Calculated properties

We ran sX-LDA on BeLi$_2$SiTe$_4$ (space group P1) (+1.5% biaxial strain in the (001) plane) and found that its theoretical band gap is 0.86 eV.
When CoSbSe$_4$ (space group C2/m) is calculated with GGA-PBEsol, the theoretical band gap is 0.00 eV.
We ran r²SCAN+rVV10 on VPt2SSe5 (space group P3m1) (spins alternating (0001) planes) and found that its theoretical band gap is 0.00 eV.
When CrZrSi$_4$C$_6$ (space group Pmm2) (-1% uniaxial strain along [001]) is calculated with SCAN, the theoretical band gap is 0.00 eV.
We ran GGA-PBEsol on Ga$_3$Co$_2$ (space group P$\bar{4}$c2) (on the lattice of Co2Sn3) and found that its theoretical band gap is 0.00 eV.
We ran LDA on BiF$_3$ (space group Cmcm) and found that its theoretical band gap is 4.66 eV.
When C$_3$H$_4$I$_2$O$_2$ (space group P2$_1$/c) is calculated with MS-B86bl, the theoretical band gap is 3.26 eV.
We ran HSE06 on SnCdSSe (space group P6$_3$mc) and found that its theoretical band gap is 0.92 eV.
When Pb5STe4 (space group R-3m) (+1.5% biaxial strain in the (11-20) plane) is calculated with HSE06, the theoretical band gap is 0.98 eV.
We ran r²SCAN on Ag$_3$Na$_3$As$_2$ (space group R$\bar{3}$m) and found that its theoretical band gap is 0.54 eV.
When MnIn$_3$Mg$_2$S$_8$ (space group R$\bar{3}$m) (at 1.5 GPa) is calculated with r²SCAN, the theoretical band gap is 0.00 eV.
When B2 GaRu (-0.75% biaxial strain in the (001) plane) is calculated with GW (G0W0 from PBEsol), the theoretical band gap is 0.00 eV.
When Ga$_8$P$_7$Sb (space group I$\bar{4}$2m) is calculated with r²SCANh, the theoretical band gap is 1.97 eV.
We ran MS0 on Al$_3$In$_3$P$_4$As$_2$ (space group P3m1) (+3% biaxial strain in the (0001) plane) and found that its theoretical band gap is 1.34 eV.
When IrBO3 (space group R-3c) is calculated with DD-r²SCANH, the theoretical band gap is 3.48 eV.
We ran GW (G0W0 from r²SCAN) on orthorhombic W$_3$In$_2$O$_{12}$ and found that its theoretical band gap is 7.14 eV.